Calculated properties

- Co20Al3B6 (Fm-3m), N substituting for B, 1 in 6: PBEsol+DMFT maximum long-time d-shell magnetic moment in the paramagnetic phase 0.592 μB, largest instantaneous d-shell magnetic moment 1.541 μB
- AgMn2Pd6 (C2/m, monoclinic): PBEsol+DMFT (remark: not the ground state) maximum long-time d-shell magnetic moment in the paramagnetic phase 4.139 μB, largest instantaneous d-shell magnetic moment 4.210 μB
- AgPd2Zr (P4/mmm, tetragonal), (110) slab, 4.8 Å thick film: PBEsol+DMFT maximum long-time d-shell magnetic moment in the paramagnetic phase 0.000 μB, largest instantaneous d-shell magnetic moment 0.746 μB, quasiparticle mass renormalisation 1.008
- CoPt (P4/nmm), (101) surface, 10.0 Å film: PBEsol+DMFT maximum long-time d-shell magnetic moment in the paramagnetic phase 1.625 μB, largest instantaneous d-shell magnetic moment 1.911 μB, quasiparticle mass renormalisation 3.333